Computed values

MoTa₃ in Pmma, no. 51 by HSE06 → density of electronic states g(E) within roughly 0.4 eV on either side of the Fermi level 0.764 states/eV per atom
Pb₃Mg₃P₂TeO₁₄ in P321, no. 150, antimony incorporated on the phosphorus sublattice (Sb(P)), 1/4 substitution by HSE06 (remark: doubtful: it includes the strain energy of another functional's geometry) → ΔE_sub 5.73 eV
Ta₄CN(010) slab in C2/m, no. 12, 7.7 Å thin film by r2SCAN → E_vac − EF 3.65 eV
TiSc₂B₆(101̄0) slab in P6/mmm, no. 191, 18.5 Å thin film by BLYP → density of electronic states g(E) within roughly 0.2 eV on either side of the Fermi level 0.337 states/eV per atom
Co₃Nb, (0001) slab, ~14 Å thick, outermost Co replaced by Cu by HSEsol (remark: doubtful) → E_vac − EF 4.92 eV
SnGe₅ in P2₁, no. 4, neutral germanium vacancy (V(Ge)) (site 4 of 5), Sn-rich limit, 24-atom supercell by HSE06 (remark: doubtful: it includes the strain energy of another functional's geometry) → formation enthalpy 2.27 eV
SrAu2Sn2 in P21/m by PET-OMat-S (machine-learned potential) → cell volume per atom 26.0 Å³ per atom
PbTe₂(001) slab in Pa3̄, no. 205, 7.6 Å thin film by PBEsol → specific surface energy 0.15 J/m²
ReMoS₃Se in P2/m, no. 10, nanosheet, 1-layer-thick film by rVV10 (remark: doubtful) → E_vac − EF 4.85 eV
Ir₈Nb₂PbMg₅ in Fmm2, no. 42, near configuration by PET-OMAD-S (machine-learned potential) → pairwise interaction energy ΔE_int (positive = repulsive) 0.441 eV
TbIr2B2 in Fddd, (010) surface, 4.6 Å film by PBEsol → magnetization M 1.15 μ_B/atom
Ca2Au2Mg3ZnGa2 in C2 by PET-MAD-S 1.6 (machine-learned potential) → cell volume per atom 21.0 Å³ per atom
Ge₂Sb₂SeTe₄ in Cm, no. 8, tin incorporated on the antimony sublattice (Sn(Sb)) (next to 2 Se and 4 Te), 1/8 substitution by MACE-MPA-0 (machine-learned potential) → ΔE_sub -0.43 eV
Au₃Mn(100) slab in I4/mmm, no. 139, 8.0 Å thin film by r2SCAN (remark: doubtful) → density of electronic states g(E) within roughly 0.2 eV on either side of the Fermi level 0.415 states/eV per atom
NbRu5Si4 in P4/mmm, (110) surface, 4.1 Å film by r2SCAN → density of electronic states g(E) within roughly 0.2 eV on either side of the Fermi level 0.753 states/eV per atom
YCuMo2O8 in P-1 by HSE06 (remark: doubtful: the cell's symmetry or starting geometry may have kept it from a lower structure) → calculated band-gap energy 1.83 eV
NbHf₄C₂N₃(010) slab in Cm, no. 8, 6.8 Å thin film by r2SCAN → E_vac − EF 2.55 eV
Al₄NiCu₃Rh₄ in Amm2, no. 38 by N12 → ΔEf -0.25 eV atom⁻¹
Zr₃Se in I4̄, no. 82 by rMS-RPBEl → density of electronic states g(E) within roughly 0.4 eV on either side of the Fermi level 0.788 states/eV per atom
TaZrCrC₃(010) slab in Imm2, no. 44, 8.9 Å thin film by r2SCAN+rVV10 → density of electronic states g(E) within roughly 0.2 eV on either side of the Fermi level 0.321 states/eV per atom, spin polarization ratio near the Fermi energy 45.00 %, largest atomic spin magnetic moment 2.395 μB
CuK₄RbSb₂(101̄0) slab in R3̄m, no. 166, 8.5 Å thin film by HSEsol → calculated band-gap energy 0.00 eV
CuIrTi₄, (110) slab, ~8 Å thick, outermost Cu replaced by Ag by PBEsol → density of electronic states g(E) within roughly 0.2 eV on either side of the Fermi level 1.145 states/eV per atom, spin polarization ratio near the Fermi energy 25.54 %, largest atomic spin magnetic moment 0.596 μB
Zn2SnGeO6 in R3 by PBEsol → static dielectric constant 17.0
MgCsI₃ in P6₃/mmc, no. 194, sulfur incorporated on the iodine sublattice (S(I)), 1/18 substitution by r2SCAN → a 8.298 Å, unit cell dimension c 6.998 Å, average distance from the dopant site to its 2 nearest neighbors 2.478 Å, atomic volume change ΔΩ/Ω0 -0.964 %